r²SCAN gives B4Mo3 in Immm (with the lattice vectors of Cr3B4) an average nearest-neighbour interatomic distance of 1.898 angstrom and a first-shell ⟨d⟩ at the Mo site of 2.206 angstrom.